DFT-r2SCAN run on ScIrSi (space group Pnma) finished: K0 = 181 GPa
DFT-r2SCAN run on Pd3Pt2Ga2 (space group C2/m) finished: K0 = 178 GPa
DFT-r2SCAN run on Co5Al4Ge (space group P4/mmm) finished: K0 = 183 GPa
DFT-r2SCAN run on WMoIrPt (space group Pmmm) finished: K0 = 329 GPa
DFT-r2SCAN run on Fe2Al (space group Pnma) finished: K0 = 143 GPa
DFT-r2SCAN run on NiAuIn2 (space group P-3m1) finished: K0 = 98 GPa
DFT-r2SCAN run on Sc10Ga3Te3 (space group P-62m) finished: K0 = 79 GPa
r2SCAN+rVV10 run on CuMnFeTe3 (space group P2_1/m) finished: K0 = 26 GPa
DFT-r2SCAN run on BaNiCuAl5 (space group Imm2) finished: K0 = 76 GPa
DFT-r2SCAN run on ZnAlPS (space group R3m) finished: K0 = 83 GPa
r2SCAN+rVV10 run on Bi2Te (space group P-3m1) finished: K0 = 35 GPa
DFT-r2SCAN run on Mg2ZnP2 (space group P3m1) finished: K0 = 71 GPa
DFT-r2SCAN run on Ca5CuZn4 (space group P4/mmm) finished: K0 = 37 GPa
DFT-r2SCAN run on CoNi5 (space group Amm2) finished: K0 = 223 GPa
DFT-r2SCAN run on NiPt (space group P1) finished: K0 = 220 GPa
DFT-r2SCAN run on MgZnGa5 (space group P4/mmm) finished: K0 = 60 GPa